Computed values

According to HSE06, RuC₃O₃Br₂ (#12) has a calculated least direct gap of 3.50 eV and a calculated band gap with spin-orbit coupling of 3.38 eV.

At the r2SCAN+rVV10 level, rhombohedral Bi₂Se₃(0001) with a trigonal SnS₂(0001) overlayer shows a work of separation of 0.225 J/m², a shortest distance across of 3.47 Å and an interface dipole of 0.0113 eV.

According to r2SCAN+rVV10 with HSE06 band edges, Pnma GeSe(001) on R-3m Sb2Te3(0001) has a valence offset (film less substrate) of 0.00725 eV and a conduction offset (film less substrate) of 1.13 eV.

At the r2SCAN+rVV10 level, tetragonal InBi(001) with a hexagonal Nd(0001) overlayer shows a work of separation of 1.62 J/m², a shortest distance across of 3.00 Å and a contact potential of -1.10 eV.

According to r2SCAN+rVV10, tetragonal ZnP₂(001) with a NaCl-type KI(100) overlayer has a work of separation of 0.471 J/m², a shortest distance across of 2.95 Å and an interface dipole of -1.65 eV.

According to r2SCAN+rVV10 with HSE06 band edges, monoclinic ZrO₂(111) with a hexagonal YSi₂(101̄0) overlayer (remark: this method failed a lab check: a barrier's change between two metals on one substrate) has an electron barrier of 1.16 eV and a hole barrier of 4.04 eV.

According to r²SCAN, V2CrC3 (P-6m2) has an energy of formation of -0.1 eV per atom.

According to r2SCAN+rVV10, P-3m1 Ta2C(01-11) on P-31m Ta2N(11-2-1) has a work of separation of 5.59 J/m², a shortest distance across of 2.16 Å and a contact potential of 0.248 eV.